First-principles data

formula  case  functional  remark  ¹⁷O quadrupolar coupling constant C_Q [MHz]
a-InGaZnO4 (cooling rate 270 K/ps)  O atom (bonded to 2 Ga and 2 Zn; 3.70 Å from the defect) at an O vacancy holding one H (charge +1; as H on metal; the missing O was bonded to 2 In, 1 Ga and 1 Zn; nearest metals Ga at 1.8 Å, Zn at 2.2 Å, In at 2.6 Å, In at 2.8 Å and Ga at 3.3 Å)  LAK on r2SCAN geometries  such values missed their lab check; a learned potential made the glass  2.48